DFT results

DFT-r2SCAN gives cubic Ca12Be17O29 (space group F-43m) a mean Bader charge (Ca) of 1.59 e, a mean Bader charge (Be) of 1.75 e and a mean Bader charge (O) of -1.68 e.